Computed values

At the DFT-HSE06 level, KWO(P2O7) (space group P2_1/c) shows a calculated smallest valence-to-conduction band separation at the same k-point of 3.07 eV.